crystal & symmetry & case & theory & remark & result \\
\hline
rhombohedral AgLiBi$_{2}$O$_{6}$ & R3, #146 & - & DFT-PBEsol & - & E$_{f}$ -0.95 eV atom⁻¹ \\
hexagonal TiWTe$_{4}$ & P-6m2, #187 & on the lattice of NbWTe4 & DFT-PBE & - & density of states within about 0.2 eV of the Fermi energy 0.328 states/eV per atom \\
orthorhombic ZnSnN2 & Pna21 & - & DFT-PBE & - & mean atomic volume 13.9 Å³ per atom \\
trigonal NbSn$_{2}$O$_{6}$ & P-3m1, #164 & on the lattice of NbTi2O6 & DFT-PBE & - & average nearest-neighbor distance 2.090 angstrom; average Sn-site bond length (8 nearest neighbors) 2.137 angstrom \\
tetragonal LaRhGe$_{3}$ & I4mm, #107 & +1.2% biaxial strain in the (110) plane & DFT-r2SCAN & - & density of states within about 0.2 eV of the Fermi energy 0.305 states/eV per atom; E$_{strain}$ 3.147 meV atom⁻¹; mean biaxial stress (tension positive) 2.135 GPa \\
TiMoCN & P3m1 & -0.5% uniaxial strain along [1-100] & DFT (LDA) & - & density of states within about 0.2 eV of the Fermi energy 0.372 states/eV per atom \\
monoclinic Bi$_{3}$SbTe$_{6}$ & Pm, #6 & +3% biaxial strain in the (001) plane, other dimensions held & PBEsol+D3(BJ) & doubtful: the gap is so narrow that the bands may be crossed or inverted & calculated VBM–CBM gap 0.11 eV \\
PbZnSe2 & P3m1 & - & rev-vdW-DF2 & - & a-axis lattice constant 4.029 angstrom; lattice constant c 14.97 angstrom; mass density 6.793 g/cm^3; average nearest-neighbor distance 2.633 angstrom \\